We ran DFT (r2SCAN) on monoclinic Cu5Si2Se7 (C2, No. 5) and found that its electric field gradient Vzz at Si is 2.26 ×10²¹ V/m² and its quadrupole asymmetry parameter for silicon is 0.12.
When L12 Au3Pd is calculated with DFT (r2SCAN), the electric field gradient Vzz at Pd is 0.00 ×10²¹ V/m².
When orthorhombic Lu-Pd-In compound Lu5Pd2In4 (Pbam, No. 55) is calculated with DFT (r2SCAN), the electric field gradient Vzz at Pd is 9.29 ×10²¹ V/m², the quadrupole asymmetry parameter for palladium is 0.45, the magnitude of CQ(Pd) is 148 MHz and the max. NQR freq. (Pd) is 42.9 MHz.
We ran DFT (r2SCAN) on Y12Ni6Ga (Im-3) and found that its electric field gradient Vzz at Ga is 0.00 ×10²¹ V/m².
We ran DFT (r2SCAN) on In2Ta2NbSe6 (R32) and found that its electric field gradient Vzz at In is -3.31 ×10²¹ V/m², its quadrupole asymmetry parameter for indium is 0.00, its magnitude of CQ(In) is 61.7 MHz, its max. NQR freq. (In) is 10.3 MHz, its electric field gradient Vzz at Ta is -8.48 ×10²¹ V/m² and its quadrupole asymmetry parameter for tantalum is 0.00.
We ran DFT (r2SCAN) on cubic Sc-Ni-In compound Sc3Ni6In2 (Im-3m, No. 229) and found that its electric field gradient Vzz at Sc is 0.21 ×10²¹ V/m², its quadrupole asymmetry parameter for scandium is 0.00, its magnitude of CQ(Sc) is 1.10 MHz, its max. NQR freq. (Sc) is 0.236 MHz, its electric field gradient Vzz at Ni is -2.29 ×10²¹ V/m² and its quadrupole asymmetry parameter for nickel is 0.64.
When tetragonal Pd7Ge2Te (I4/mmm, No. 139) is calculated with DFT (r2SCAN), the electric field gradient Vzz at Ge is -0.97 ×10²¹ V/m², the quadrupole asymmetry parameter for germanium is 0.00, the magnitude of CQ(Ge) is 4.60 MHz, the max. NQR freq. (Ge) is 0.767 MHz, the electric field gradient Vzz at Te is 8.80 ×10²¹ V/m² and the quadrupole asymmetry parameter for tellurium is 0.00.
We ran DFT (r2SCAN) on rhombohedral Na-Ag-Zn compound Na2Ag3Zn (R-3m, No. 166) and found that its electric field gradient Vzz at Na is -0.07 ×10²¹ V/m², its quadrupole asymmetry parameter for sodium is 0.00, its magnitude of CQ(Na) is 0.167 MHz, its max. NQR freq. (Na) is 0.084 MHz, its electric field gradient Vzz at Ag is -10.3 ×10²¹ V/m² and its quadrupole asymmetry parameter for silver is 0.20.
When MgScAlO4 (R3m) is calculated with DFT (r2SCAN), the electric field gradient Vzz at Mg is 0.58 ×10²¹ V/m², the quadrupole asymmetry parameter for magnesium is 0.00, the magnitude of CQ(Mg) is 2.79 MHz, the max. NQR freq. (Mg) is 0.836 MHz, the electric field gradient Vzz at Sc is 4.07 ×10²¹ V/m² and the quadrupole asymmetry parameter for scandium is 0.00.
When V6NiGa (Pm-3) is calculated with DFT (r2SCAN), the electric field gradient Vzz at V is 3.36 ×10²¹ V/m², the quadrupole asymmetry parameter for vanadium is 0.53, the magnitude of CQ(V) is 4.22 MHz, the max. NQR freq. (V) is 0.877 MHz, the electric field gradient Vzz at Ni is 0.00 ×10²¹ V/m² and the electric field gradient Vzz at Ga is 0.00 ×10²¹ V/m².
We ran DFT (r2SCAN) on monoclinic AuIrS2O8 (C2/m, No. 12) and found that its electric field gradient Vzz at S is 2.03 ×10²¹ V/m², its quadrupole asymmetry parameter for sulfur is 0.46, its magnitude of CQ(S) is 3.41 MHz and its max. NQR freq. (S) is 1.76 MHz.
We ran DFT (r2SCAN) on Rh3CuGa4 (I4/mmm) and found that its electric field gradient Vzz at Cu is 4.12 ×10²¹ V/m², its quadrupole asymmetry parameter for copper is 0.00, its magnitude of CQ(Cu) is 21.9 MHz, its max. NQR freq. (Cu) is 11.0 MHz, its electric field gradient Vzz at Ga is 5.85 ×10²¹ V/m² and its quadrupole asymmetry parameter for gallium is 0.16.